Simulation summary

rev-vdW-DF2 run on half-Heusler LiAuSb finished: atomic volume = 22.4 Å3/atom
GGA-PBE run on double perovskite La2CrFeO6 in R-3, -1% uniaxial strain along [0001] (remark: not the ground state) finished: atomic volume = 12.1 Å3/atom
PET-OMAD-S (machine-learned potential) run on Ga2Al3BSb6 in P3m1, #156 finished: atomic volume = 27.0 Å3/atom
GGA-PBE run on ordered Hf0.5Zr0.5Se2 in I4_1/a, #88 finished: atomic volume = 24.4 Å3/atom
GGA-PBE run on SbPbBiO6 in P312, #149 finished: atomic volume = 15.9 Å3/atom
r2SCAN+D3(BJ) run on NbPtTe4 in P2/m, #10, at a pressure of 4.5 GPa finished: atomic volume = 24.8 Å3/atom
PBE+D3(BJ) run on AlB3P4 in Pmm2, #25 finished: atomic volume = 16.8 Å3/atom
PBE+U run on CuNiNbO4 in P4122 finished: atomic volume = 12.8 Å3/atom
PET-OMat-S (machine-learned potential) run on MnFe2 in C2/m, #12 finished: atomic volume = 11.2 Å3/atom
SevenNet-0 (machine-learned potential) run on SnGe3O8 in C2 finished: atomic volume = 16.6 Å3/atom
Stillinger-Weber (force field) run on Hg3Se2Te in P3m1 finished: atomic volume = 29.9 Å3/atom
GGA-PBE run on ordered Ni2In1.5Al1.5 in P2/m, #10 finished: atomic volume = 16.1 Å3/atom